First-principles data

the appearance of Pd⁺ from gas-phase PdBr under electron impact (co-products: Br + 2 e⁻) was studied in CCSD(T)//ωB97X-D3(BJ) (remark: not checked against measurements; includes a large, rough spin-orbit shift), where its thermodynamic threshold energy at 0 K equals 10.64 eV.
Hf(SiH3)Cl2⁻ formation by electron attachment to gas-phase Hf(SiH3)Cl3 with loss of a neutral chlorine atom was studied in CCSD(T)//ωB97X-D3(BJ) (remark: not checked against measurements; a ground state's spin is unsure), where its thermodynamic threshold energy at 0 K equals 4.07 eV.
Within rev-vdW-DF2, SiI3N(CH3)2* on Si-terminated NbSi2(10-12) (remark: this method missed its lab check on binding energies) is found to have a Gibbs adsorption energy within the harmonic approximation at 200 °C and 10 Pa of 0.43 eV, a Gibbs adsorption energy within the harmonic approximation at 300 °C and 10 Pa of 0.74 eV and a Gibbs adsorption energy within the harmonic approximation at 400 °C and 10 Pa of 1.04 eV.
Within r2SCAN+rVV10, the reaction O-SiMe2(NMe2)* + H2O → O-SiMe2(OH)* + HNMe2 (co-reactant's ligand exchange; following O-H* + SiMe2(NMe2)2 → O-SiMe2(NMe2)* + HNMe2; the grafted Si is bonded to one O of the surface) on α-cristobalite SiO2(101) with 4.9 single silanols per nm² (1.63 nm² cell) is found to have a zero-point correction to Ea from the adsorbed state of 0.01 eV, a ZPE correction to the apparent activation barrier, measured from the separated reactants of 0.12 eV, a ΔZPE_ads before reaction of 0.11 eV and a change in the reaction energy on including ZPE, for separated reactants going to separated products of 0.17 eV.
The reaction MoCp2H2 → C10H11Mo* + H* (by C-H scission; MoCp2H2 = bis(cyclopentadienyl)dihydridomolybdenum) on bare Co(0001) (0.84 nm² cell, gas at 10 Pa) was studied in transition-state theory on r2SCAN+rVV10 (remark: this method missed its lab check on sticking probabilities; a higher saddle may lie on the way; assumes that the H is carried off; crowded by its periodic images; the adsorbed molecule has a nearly broken bond; with estimated vibrations), where its log10 of the net turnover frequency in s⁻¹ at 150 °C, neglecting competing reactions equals 4.2, its log10 of the net turnover frequency in s⁻¹ at 250 °C, neglecting competing reactions equals 4.2, its log10 of the net turnover frequency in s⁻¹ at 350 °C, neglecting competing reactions equals 4.1 and its log10 of the net turnover frequency in s⁻¹ at 450 °C, neglecting competing reactions equals 4.1.
a 5-layer stack of MoS2 in AbA CaC AbA BaB AbA stacking (atomic planes listed from the bottom, A/B/C for anions and a/b/c for cations) was studied in HSE06-D3(BJ) on r2SCAN+rVV10 geometries (remark: not checked against measurements), where its potential step ΔV (upper minus lower vacuum) equals -1.1 mV and its 2D sheet polarization normal to the plane (positive toward the top) equals -0.010 pC/m.
Within DFT (PBEsol), Ag3 cluster adsorbed on clean AlN(10-10) (before reaction with the surface) (remark: the same calculation in r2SCAN+rVV10 missed its lab check; the heaped form may be barely stable, or a saddle) is found to have an energy of the heaped or upright form less the flat-lying form of 0.85 eV.
the gas-phase dissociative electron attachment e⁻ + AlMe2(NMe3) → AlMe2⁻ + NMe3 was studied in r2SCAN-D4//ωB97X-D3(BJ) (remark: not checked against measurements), where its thermodynamic threshold energy at 0 K equals 0.31 eV.
Within rev-vdW-DF2, the reaction Ru(acac)2(CO)2(g) → Ru(s) + 5/2 C2H4(g) + 6 CO(g) + CH4(g) (acac: acetylacetonate) (remark: this method missed its lab check, putting depositions too far uphill) is found to have an electronic reaction energy ΔEr of 7.99 eV, a ΔrG at 200 °C, pi = 1 bar for every gas of 0.98 eV, a ΔrG at 300 °C, pi = 1 bar for every gas of -0.33 eV and a ΔrG at 400 °C, pi = 1 bar for every gas of -1.63 eV.
The band of the O-H stretch of hydrogen-bonded OH bonded to two Hf (the highest in wavenumber of 3 such; one mode per cell) at the reacting site after the step (O)2HfCl2* + H2O → (O)2HfCl(OH)* + HCl (earlier: HfCl4 binds at O-H and loses Cl as HCl, then the grafted group loses Cl as HCl to another O-H) on hydroxylated monoclinic HfO2(-111), with 2.3 terminal OH and 2.3 bridging OH per nm² (1.3 nm² cell) was studied in rev-vdW-DF2 (remark: not checked against measurements; the product may have lower forms), where its infrared band strength per cell for out-of-plane polarisation equals 16 km/mol.
SiCl2 adsorbed on Si-terminated CoSi2(111) precovered with 10.8 O per nm² (1.12 nm² cell) was studied in rev-vdW-DF2 (remark: the surface itself rearranges; the layer rearranges into a lower form than its reference; an adsorbed state may be short-lived; the layer has a lower arrangement that the search missed; may include a further rebuilding of the surface), where its net charge of the adsorbed species by Bader analysis equals -0.26 e, its adsorption-induced work function change equals 0.02 eV and its highest-frequency harmonic mode of the adsorbate equals 507 cm-1.
An O atom (bonded to 3 In and 1 Zn; 3.58 Å from the defect) at interstitial H (charge -1; as a hydroxyl; nearest metals Zn at 2.5 Å, In at 2.6 Å, In at 2.8 Å, In at 2.9 Å and In at 2.9 Å) in amorphous In-Zn oxide (In:Zn = 5:1) was studied in LAK on r2SCAN geometries (remark: such values missed their lab check; a learned potential made the glass; it may ionize in a larger cell; metals trap two of the electrons, and in HSE06 such forms are almost never as stable as charge +1; includes a lasting rearrangement of the glass), where its ¹⁷O NMR quadrupolar coupling parameter C_Q equals -1.86 MHz.